With DSH, we obtain for Ir_Sr (10-fold site) in palmierite-type Sr3V2O8 (on 1 of 6 sublattice sites) (remark: doubtful: differences from other cells or methods may come from unequal k-meshes, smearings or other settings) a largest local spin magnetic moment μ_spin of 2.117 Bohr magnetons. Calculations on the (11-20) surface of Mg2CdHgTe4 (P3m1) (4.6 Å film) with HISS yield an ionisation energy of 6.29 eV.